Simulation summary

Crystal & Symmetry & Theory & Result \\
\hline
Fe1 Pd6 Sn1 & Fm$\bar{3}$m, cubic & DFT-r2SCAN & bulk modulus B 176 GPa \\
C1 Ga8 & C2/m, monoclinic & DFT-r2SCAN & net magnetization 0.00 Bohr magnetons per atom \\